First-principles data

- CaHgF₄ (No. 123): r2SCAN average lattice thermal conductivity at 300 K 3.330 W/m·K, basal-plane (⊥ c) lattice thermal conductivity at T = 300 K 3.506 W/m·K, c-axis lattice thermal conductivity at 300 K 2.978 W/m·K, lattice thermal conductivity (κ_xx + κ_yy + κ_zz)/3 at 300 K with one isotope per element 3.334 W/m·K